r²SCAN+rVV10 run on hexagonal indium formate (C3H3InO6) (space group P6_3) finished: n(In 5s) per atom summed over filled states = 0.6, normalized first moment of the occupied In 5s projected density of states about the VBM = -5.76 eV, n(In 5p) per atom summed over filled states = 0.8, normalized first moment of the occupied In 5p projected density of states about the VBM = -4.77 eV, n(H 1s) per atom summed over filled states = 0.8, normalized first moment of the occupied H 1s projected density of states about the VBM = -5.24 eV
r²SCAN run on Nb6NiSn2 (space group P-62m) finished: n(Nb 4d) per atom summed over filled states = 4.3, centroid of the occupied Nb 4d PDOS (E_F = 0) = -2.07 eV, n(Ni 3d) per atom summed over filled states = 8.6, centroid of the occupied Ni 3d PDOS (E_F = 0) = -3.02 eV, n(Sn 5s) per atom summed over filled states = 1.2, centroid of the occupied Sn 5s PDOS (E_F = 0) = -8.39 eV
r²SCAN run on BaTc(PO4)2 (space group C2/m) finished: n(O 2p) per atom summed over filled states = 5.0, normalized first moment of the occupied O 2p projected density of states about the VBM = -4.02 eV
r²SCAN run on orthorhombic magnesium cobalt silicide MgCoSi (space group Pnma) finished: n(Co 3d) per atom summed over filled states = 8.1, centroid of the occupied Co 3d PDOS (E_F = 0) = -1.77 eV, n(Si 3p) per atom summed over filled states = 3.5, centroid of the occupied Si 3p PDOS (E_F = 0) = -3.59 eV